Simulation summary

According to isotropic Eliashberg theory in PBEsol, with spin-orbit coupling, Hf4TaMo7 in R-3m has an isotropic Eliashberg Tc with SOC of 0.0 K.